First-principles data

| Crystal | Symmetry | Theory | Mass per unit volume [g/cc] | ⟨dNN⟩ [Å] | a-axis length [Å] | Average distance from the Pb site to its 12 nearest neighbors [Å] |
|---|---|---|---|---|---|---|
| Pb2TiBiO6 | Fm-3m | DFT-PBEsol | 9.133 | 2.160 | 8.233 | 2.913 |